Computed values

DFT-HSE06 gives a substitutional In impurity at the Sn site complexed with a vacant O site in rutile tin dioxide (P4$_2$/mnm) an association energy (Fermi energy at the valence band edge, positive if bound) of 0.43 eV, an association energy (Fermi energy at mid-gap, positive if bound) of 1.23 eV, an association energy (Fermi energy at the conduction band edge, positive if bound) of 0.42 eV and an association energy (neutral defects, positive if bound) of 2.73 eV.